Calculated properties

Formula	Method	Remark	Γ_edge per path for hops along the step foot at 25 °C [s⁻¹]	Γ_edge per path for hops along the step foot at 100 °C [s⁻¹]	Γ_edge per path for hops along the step foot at 250 °C [s⁻¹]	Γ_edge per path for hops along the step foot at 400 °C [s⁻¹]
isolated In adatom at the B-type step (triangular microfacet) on Zn(0001)	transition-state theory on RPBE with r2SCAN+rVV10's prefactor	the same calculation in r2SCAN+rVV10 missed its lab check on barriers; only a scale, as the barrier is under 3 kT	1.4e+11	2e+11	3.1e+11	4e+11
Sn monomer at a close-packed step on Cu(100)	transition-state theory on PBEsol with r2SCAN+rVV10's prefactor	the same calculation in r2SCAN+rVV10 missed its lab check on barriers	3e+08	1.7e+09	1.3e+10	3.9e+10
isolated Cu adatom at the B-type step (triangular microfacet) on Re(0001)	transition-state theory on PBEsol with r2SCAN+rVV10's prefactor	the same calculation in r2SCAN+rVV10 missed its lab check on barriers	44000	1.5e+06	8e+07	7.4e+08
Sn monomer at a close-packed step on V(110)	transition-state theory on r2SCAN+rVV10 with PBEsol's prefactor	this method missed its lab check on barriers; the search for paths was incomplete	4.1e+07	3.5e+08	4.1e+09	1.6e+10
single indium adatom at an A-type step, with its square microfacet, on Ir(111)	transition-state theory on PBEsol with r2SCAN+rVV10's prefactor	the same calculation in r2SCAN+rVV10 missed its lab check on barriers	6400	360000	3.5e+07	4.5e+08
single niobium adatom at an A-type step, with its square microfacet, on Ag(111)	transition-state theory on PBEsol with r2SCAN+rVV10's prefactor	the same calculation in r2SCAN+rVV10 missed its lab check on barriers; the adatom is metastable, as it's lower once it enters or rearranges the surface	430000	9.9e+06	3.5e+08	2.6e+09
a single Cu adatom at an A step (with a square microfacet) of Os(0001)	transition-state theory on RPBE with r2SCAN+rVV10's prefactor	the same calculation in r2SCAN+rVV10 missed its lab check on barriers	2400	190000	2.8e+07	4.4e+08
isolated Ni adatom at the B-type step (triangular microfacet) on Co(0001)	transition-state theory on r2SCAN+rVV10 with RPBE's prefactor	this method missed its lab check on barriers	1.2e+07	1.3e+08	2e+09	9.4e+09